Calculated properties

Formula, Space group, Case, Theory, Remark, Result
clean (110) surface of molybdenum, -, "MoO2Cl2 adsorbed on a full inhibitor layer of isopropanol (bound by iPrOH → C3H7O* + ½ H2; 3.9 per nm²), less one molecule per cell,, 1.54 nm² surface unit cell, gas-phase pressure of 10 Pa", transition-state theory on optB88-vdW//r²SCAN+rVV10, "not checked against measurements; the inhibitors move aside, over an unknown barrier; with estimated vibrations", "lg θeq for molecular adsorption at 400 °C, with no reactions considered 0.0"
bare Ir(111), -, "F atom (bonded to Mo; F-Mo 1.84 Å; one of 2 alike) of intact adsorbed MoF6, coverage 0.98 per nm²", r²SCAN ΔSCF on r²SCAN+rVV10 geometries, "its lab check passed, but had no case like this; partly dissociated, with a bond stretched by over 18%", "F 1s binding energy (referenced to the Fermi level, calibrated to one measured line) 683.35 eV"
germanium, -, "C_i, at the measured lattice, charge 0, Cs symmetry, local vibrational mode: the 2nd highest of 3", RPBE, the ground state's spin is unsure, "harmonic mode frequency ω (64-site supercell, Brillouin zone sampled at one point) 735 cm-1"
Al(CH3)2Cl on Al/Ir-terminated IrAl(110), -, -, detailed balance with unit sticking on rev-vdW-DF2, this method missed its lab check on binding energies, base-10 logarithm of the desorption rate constant in s⁻¹ at 200 °C -1.3; base-10 logarithm of the desorption rate constant in s⁻¹ at 300 °C 2.1; base-10 logarithm of the desorption rate constant in s⁻¹ at 400 °C 4.5
amidinate ligand loss Al(Me-amd)I2* → AlI2* + Me-amd* on mixed Al/Rh-terminated RhAl(110), -, "Me-amd: N,N'-dimethylacetamidinate", optB88-vdW//rev-vdW-DF2, this method puts whole depositions too far uphill; a bond is so stretched that an adsorbate may be little more than its pieces; a pose with a barely broken bond is lower, "surface reaction energy ΔE, each adsorbate in its own cell 1.10 eV"
4H-silicon carbide, -, "Mo_Si, substitutional site 2a, coordination number 4 with C ligands, mean bond length at the site 1.88 Å", DFT-HSE06, less sure for a partly filled d or f shell; a charge may not be stable; the host's gap may be too narrow, (0/−) acceptor level above the valence band 3.05 eV; (0/−) acceptor level below the conduction band 0.09 eV
TiN(001)/HfO2(010)/TiN(001) heterostructure with HfO2 in the monoclinic phase, -, O atom (bonded to 3 Hf at 2.08 to 2.23 Å; 2.3 Å from the defect's centre; 3.6 Å into the monoclinic HfO2(010) from the electrode's outer plane) at H on O's site (1.8 Å into the monoclinic HfO2(010) from the electrode's outer plane) in a stack, PBEsol ΔSCF on r²SCAN geometries, "atoms' shifts narrowly missed their lab check; one small model of the interface; the stack has a lower, rebuilt form; the shift's zero is unsure by a few tenths of an eV", O 1s core-level shift relative to the mean binding energy 3 to 5.5 Å from the metal in defect-free monoclinic HfO2(010) -0.17 eV; initial-state contribution to the O 1s core-level shift relative to the average line 3 to 5.5 Å from the metal in defect-free monoclinic HfO2(010) 0.08 eV; final-state term of ΔEB(O 1s) relative to the mean EB at 3–5.5 Å from the metal in defect-free monoclinic HfO2(010) -0.25 eV
amorphous 4:1:1 indium-gallium-zinc oxide, -, "In atom (bonded to 6 O; 3.87 Å from the defect) at an O vacancy (charge +2; the missing O was bonded to 2 In and 2 Zn; nearest metals In at 2.0 Å, Zn at 2.4 Å, In at 2.7 Å, Zn at 2.8 Å and In at 3.4 Å)", DFT-r2SCAN, "not checked against measurements; a learned potential made the glass; includes a lasting rearrangement of the glass; without the cell's charged background, about 0.2 eV higher per unit of positive charge; with the core hole its sign may differ", "In 1s BE shift (initial state only) vs. mean In BE of the defect-free film -0.41 eV; In 1s binding energy shift in the initial-state approximation, relative to the same atom without the defect 0.02 eV"
Ru2Al3, I4/mmm, "Al_i, Al-Al dumbbell on the Al site, approximately along ⟨010⟩", RPBE + dilute-defect thermodynamics with r²SCAN vibrations, not checked against measurements; uses lower magnetic states in which it wasn't relaxed, "log10 ceq (per lattice site) at 400 °C, stoichiometric composition -33.7; log10 ceq (per lattice site) at 400 °C, Al-rich by 0.2 at.% -29.3; log10 ceq (per lattice site) at 400 °C, Ru-rich by 0.2 at.% -38.1"
electron-impact fragmentation of MnI(CO)3 gas into the anion MnI(CO)2⁻ and the cation CO⁺, -, -, PBE0-D3(BJ)//ωB97X-D3(BJ), not checked against measurements; the double hybrid and the other functionals disagree; a ground state's spin is unsure, thermochemical onset at 0 K 12.82 eV
"initially bare NiAl(110), after adsorbing 4.3 I per nm²", -, "removal of one surface atom as Ni(g), 0.92 nm² cell", rev-vdW-DF2//r²SCAN+rVV10, not checked against measurements; an upper bound, "E_removal (easiest site found, any ligands from the surface) 5.69 eV"
neutral N atom interacting with a neutral Co atom in vacuum, -, "pair energy minus the sum of the isolated-atom energies, lowest state found", scalar-relativistic Hartree-Fock, not checked against measurements, interaction potential at an internuclear distance of 0.125 Å 9232.2 eV; interaction potential at an internuclear distance of 0.15 Å 6696.1 eV; interaction potential at an internuclear distance of 0.2 Å 3805.3 eV; interaction potential at an internuclear distance of 0.25 Å 2342.4 eV; interaction potential at an internuclear distance of 0.3 Å 1543.8 eV; interaction potential at an internuclear distance of 0.35 Å 1073.1 eV
(111) face of silicon capped with bromine atoms, -, "reaction H2(g) + Br* → H* + HBr(g) (exchange with a surface group; the two bonds swap partners) at a surface Si atom, 1.15 nm² surface cell", RPBE//r²SCAN+rVV10, not checked against measurements, "overall reaction energy, from separated reactants to separated products 0.24 eV; energy of reaction from isolated reactants to adsorbed products, before any product desorbs 0.31 eV; ΔE_des of the gaseous product -0.07 eV"
rhodium metal, Fm-3m, "freestanding 0.76-nm-thick (100)-oriented thin film, slab of 4 atomic layers, ordered Cl adlayer (6.9 atoms/nm²) on the top surface", DFT-r2SCAN, "not checked against measurements; for the clean film: magnetic here, unlike the bulk, perhaps spuriously", "chlorine adsorption energy ΔE_ads per adatom (referenced to ½ Cl2, negative if favorable, without zero-point correction) -2.26 eV"
wurtzite Al0.67Sc0.33N with Ca on 12.5% of the cation sites and compensating vacancies on 4.17% of the N sites, -, "stress-free, one quasi-random Al26Sc16Ca6N46 cell, uniform polarization reversal through the layered hexagonal structure", r²SCAN+rVV10, this method missed its lab check; real films switch at far lower fields, "forward intrinsic coercive field (maximum-slope estimate from the switching path) 8.5 MV/cm; intrinsic switching field from the maximum slope of the energy path, backward 5.2 MV/cm"
clean RuAl(110) surface, -, "C atom (bonded to 3 H and C) of intact adsorbed Pt(MeCp)Me3, areal coverage of 1.00 per square nanometer", r²SCAN+rVV10, "partly dissociated, with a bond stretched by over 18%; at best metastable, as a reacted form is lower", shortest C–H bond 1.09 angstrom; longest C-H bond distance 1.12 angstrom; C–C bond length 1.50 angstrom; height z (z = 0 at the top heavy atom of the adsorbate-free surface) 2.7 angstrom
aluminum, Fm-3m, "S substituting for Al at an intrinsic stacking fault (ISF) on (111), with respect to the same site in the bulk", RPBE on rescaled r²SCAN geometries (VASP), not checked against measurements; a lower structure may be missing, "segregation energy in a hexagonally stacked layer 1.2 Å from the fault centre -0.276 eV; E_seg (cubic stacking, 3.5 Å from the fault midplane) -0.051 eV"
polar orthorhombic (Pca21) Hf0.5Zr0.5O2 with Ce on 6.25% of the cation sites, -, "(001) film at -1% biaxial strain, one quasi-random Hf15Zr15Ce2O64 cell", r²SCAN+rVV10, -, Born effective charge Z* of Ce (average) 5.52 e; Born effective charge Z* of Hf (average) 5.28 e; Born effective charge Z* of Zr (average) 5.37 e; Born effective charge Z* of O (average) -2.67 e
aqueous protolysis reaction [Ga(NH3)2(H2O)4]³⁺ ⇄ [Ga(NH3)2(OH)(H2O)3]²⁺ + H⁺, -, -, PBE0-D3(BJ)/SMD//B3LYP-D4 with 12 explicit outer waters, the same calculation in ωB97M-V/SMD missed its lab check; the method's mean absolute error on like measurements is 2.2 log units, pKa value at 25 °C 1.5
bare AlN(10-10), -, "band of the rock of CH3 bonded to N (mixed with the umbrella of CH3 bonded to Si; the highest in wavenumber of 4 such; one mode per cell) at the reacting site after the step SiMe3(NMe2) → SiMe3* + NMe2*, 0.9 nm² cell", r²SCAN+rVV10, the product may have lower forms, harmonic vibrational frequency 1266 cm-1
titanium carbide, Fm-3m, "Cl randomly substituted for C, C-site fraction 6%, overall site fraction 2.9/100, no phonons, direction-averaged", LDA + Kubo-Greenwood on PBEsol geometries, not checked against measurements; the extrapolation to zero broadening is over 20% unsure, ρ0 69.3 micro-ohm cm; residual electrical resistivity normalized by defect concentration 24 μΩ cm per % of sites
Ni in place of one Si atom in the top plane of the Si-terminated IrSi(011) surface, -, axes b < a < c, BEEF-vdW on rescaled rev-vdW-DF2 geometries, the same calculation in rev-vdW-DF2 missed its lab check on pure metals, "E_sub (Ni replacing Si, vs. solid Si and FM solid Ni) 1.97 eV; ΔE_seg (this site minus the equivalent site at 4.5 Å depth) -0.65 eV"
"Sc-doped wurtzite AlN (33.3% of cations replaced), dopants in full columns along [0001]", -, "σ = 0, Al32Sc16N48 supercell, monodomain", DFT-HSE06, -, "e33 2.42 C m⁻²; e31 -0.73 C m⁻²; e15 -0.25 C m⁻²; e31,f -2.15 C m⁻²"
Lu5Ni2In4, Pbam, "after r2SCAN structural relaxation, unit cell with c < a < b", LAK, -, "ρ₀λ product along a (constant mean free path approximation) 24.2 ×10⁻¹⁶ Ω m²; ρ₀λ product along b (constant mean free path approximation) 47.2 ×10⁻¹⁶ Ω m²; (ρ₀λ)_c, constant mean free path 12.2 ×10⁻¹⁶ Ω m²; resistivity times electron mean free path (same λ for all states, from the directional mean of the conductivity) 20.8 ×10⁻¹⁶ Ω m²"